Calculated properties

[PET-OMat, harmonic, on a structure that the potential relaxed and DFT didn't] Nb3SbS6 in R3m: lowest Γ-point optical phonon frequency from a machine-learned potential (negative if imaginary) = 6 cm^-1, maximum phonon frequency at Γ from a machine-learned interatomic potential (no NAC) = 406 cm^-1, MLIP-predicted frequency of the softest cell-doubling mode (negative for an unstable mode) = 6 cm^-1, MLIP minimum phonon frequency ω_min (negative if imaginary, otherwise 0) = 0 cm^-1, maximum phonon frequency (machine-learning potential) = 406 cm^-1, average phonon frequency from a machine-learning interatomic potential = 240 cm^-1
[r²SCAN+U] NiO(OH) in Cm: total magnetic moment per atom = 0.25 μB/atom
[r²SCAN+U+rVV10] BiV3O6 in P212121: total magnetic moment per atom = 0.00 μB/atom
[derived from DFT (r²SCAN)] K3SrV3O3H9F23 in P3, start: r²SCAN: energy gap Eg of the r²SCAN calculation used as input to G₀W₀ = 3.53 eV
[r²SCAN+U] perovskite TmVO3 (remark: 4f moments left out): total magnetic moment per atom = 0.00 μB/atom
[SCAN] BiNbO4 in C2: computed band gap = 3.62 eV; vs lab value: BiNbO4 (phase not stated): band gap = 3.5 eV
[PBEsol+DMFT at 600 K with a fixed double counting] LaCoNi4 in P6/mmm, double counting: fixed, kelvin: 600: magnetic-ion character at the poorer band edge in DMFT, set to 0 if gapless or if a wide band determines the gap = 0.00 %
[r2SCAN meta-GGA] NaBaOsReO6(110) slab in F-43m: E_vac − EF = 3.96 eV